Simulation summary

Sr2Pt3AuGa4 [#115] by DFT-r2SCAN => E_form -0.86 eV per atom
NaCuScCl6 [C2] by DFT-r2SCAN => E_form -1.78 eV per atom
La2Pd3Ga9 [#15] by DFT-r2SCAN => E_form -0.65 eV per atom
MnSn2S4 [#65] by DFT-r2SCAN => E_form -0.55 eV per atom